| formula | space group | functional | ρ$_{0λ}$ averaged over transport directions [10⁻¹⁶ Ω m²] | basal-plane ρλ [10⁻¹⁶ Ω m²] | product of resistivity and electron mean free path along the c direction [10⁻¹⁶ Ω m²] | VRH Poisson's ratio | polycrystalline longitudinal elastic wave velocity v$_{l}$ [km s⁻¹] | polycrystalline shear wave velocity [km s⁻¹] |
|---|---|---|---|---|---|---|---|---|
| WSiC2 | P3m1 | GGA-PBEsol | 17.24 | 16.95 | 17.84 | 0.295 | 6.713 | 3.618 |
| NiCuRu intermetallic | P3m1 | GGA-PBEsol | 6.260 | 5.385 | 9.271 | 0.307 | 6.000 | 3.167 |